Calculated properties

r2SCAN+rVV10 run on NaTlAu2Te2 (space group P-3m1, trigonal) finished: E_f = -0.38 eV/atom
r²SCAN run on Sr2MgRh4Sn3 (space group P-4m2, tetragonal) finished: CIELAB lightness L* = 79, CIELAB a* = 2, CIE b* = -1, colour coordinate C* (CIELAB) = 2